Calculations on orthorhombic OF2 (No. 62) (at 4 GPa) with rev-vdW-DF2 yield a volume of 11 A^3/atom.
Calculations on hexagonal Ni2Ge (No. 189) with DFT (r2SCAN) yield a density of states N(E) averaged over approximately E_F ± 0.2 eV of 0.312 states/eV per atom and a total energy with respect to the Pnma structure of 3.10 meV atom⁻¹.